* Sr3AsClBr2 (space group P4/mmm): MACE-MPA-0 (machine-learned potential) elastic constant C44 12.82 GPa, Poisson's ratio (Hill average) 0.231, longitudinal speed of sound in a polycrystal 3.935 km/s, transverse speed of sound in a polycrystal 2.326 km/s, elastic Debye temperature 235.0 K
* HfIn₂MgO₆ (space group R3̄): PBEsol (remark: doubtful: the cells may differ in a second way, such as a distortion that only some of them made, so their differences needn't come from the stated change) elastic constant C44 70.57 GPa